r2SCAN meta-GGA gives La2TiPt4Ge3 (P-4m2, tetragonal) a shear modulus μ of 34.7 GPa, a Young's modulus of 96.0 GPa, a lateral contraction ratio ν of 0.38, a crystal density of 11.2 g/cm³, a B of 134 GPa and a universal elastic anisotropy (AU) of 1.3.

r2SCAN+rVV10 predicts that Sr2Ag4SnBi3 (P-4m2, tetragonal) has a real relative permittivity (n² − k²) at 633 nm of 3.5 and an imaginary part of the dielectric function at 633 nm of 14.

r2SCAN meta-GGA gives Co2PdPt3 (P4/mmm) (remark: metallic, and in good metals electrons carry most of the heat) a B/G ratio of 2.48, a vl of 4.69 km s⁻¹, a transverse sound velocity of 2.40 km s⁻¹, a Debye-averaged speed of sound of 2.69 km s⁻¹, a T_Debye of 333 K and a theoretical minimum κL of 0.91 W/m-K.

r2SCAN meta-GGA gives Hf6AuGa (Pm-3, cubic) a calculated Eg^SOC of 0.00 eV.